Experimentally, unstrained As2Te3 (C2/m) has an electron mass of 0.36 m_e (300 K).
Task: estimate the DFT (LDA) result for As2Te3 (C2/m) (+1.6% uniaxial strain along [100]) (remark: doubtful: the gap is so narrow that the bands may be inverted).
Answer: conduction-band effective mass 0.16 m_0

Q: What does DFT (r2SCAN) give for Hf1 O8 Zr3 (Pmmm) (9 GPa)?
A: The conduction-band effective mass is 0.85 m_0.

Q: What does DFT (r2SCAN) give for MgZnSiO4 (Imma)?
A: The conduction-band effective mass is 0.36 m_0.

Q: What does RPBE give for t-ZrO$_{2}$ (under biaxial strain of -3% in the (100) plane)?
A: The conduction-band effective mass is 0.80 m_0.

Task: estimate the DFT-PBE result for La1 O3 Sc1 (P3m1).
Answer: conduction-band effective mass 1.07 m_0

Q: What does PW91 give for Mg2CdCaS4 (Cm)?
A: The conduction-band effective mass is 0.26 m_0.

Task: estimate the DFT (LDA) result for Al3 B2 In1 N6 (P3m1).
Answer: conduction-band effective mass 0.53 m_0

Task: estimate the DFT (r2SCAN) result for O3 Si1 Zn1 (Imm2) (initially of Imm2 symmetry).
Answer: conduction-band effective mass 0.36 m_0

Q: What does DFT-PBE give for Cs1 Lu1 S2 (R$\bar{3}$m)?
A: The conduction-band effective mass is 0.46 m_0.

Task: estimate the DFT-PBEsol result for gamma-Y$_{2}$Si$_{2}$O$_{7}$ (ε$_{biax}$ = -2.25% in the (001) plane, all other strains zero).
Answer: conduction-band effective mass 0.51 m_0

Task: estimate the DFT-PBEsol result for AlNbO4 (P-4m2) (at 12 GPa) (remark: doubtful).
Answer: conduction-band effective mass 0.71 m_0

Task: estimate the DFT-PBE result for As1 Ba1 Ca1 Lu1 O6 (P4$_{2}$/mmc) (ε$_{biax}$ = +2% in the (001) plane, all other strains zero).
Answer: conduction-band effective mass 0.36 m_0

Q: What does PBE+D3 give for Cd5S4Se (R3m)?
A: The conduction-band effective mass is 0.11 m_0.

Task: estimate the DFT-PBEsol result for K8 O3 Se1 (Pm$\bar{3}$m).
Answer: conduction-band effective mass 0.36 m_0

Q: What does DFT-PBEsol give for γ-Ge$_{3}$N$_{4}$ (Fd$\bar{3}$m)?
A: The conduction-band effective mass is 0.39 m_0.

As measured, unstrained GaP (F-43m) has an electron mass of 0.35 m_e (298 K).
Q: What does DFT-PBE give for wurtzite GaP (P63mc) (+1.6% uniaxial strain along [11-20])?
A: The conduction-band effective mass is 0.17 m_0.